With ωB97M-V//ωB97X-D3(BJ), we obtain for the gas-phase dissociation RhCp(CO)2⁻ → Rh(CO)2 + Cp⁻ (remark: not checked against measurements) a dissociation energy at 0 K of 2.40 eV.
With ωB97M-V//ωB97X-D3(BJ), we obtain for Cu(OH)⁺ formation from gaseous CuCl(OH)⁺ by neutral loss of Cl (remark: not checked against measurements; unsure, as CCSD(T) disagrees; a ground state's spin is unsure) a dissociation energy at 0 K of 1.60 eV.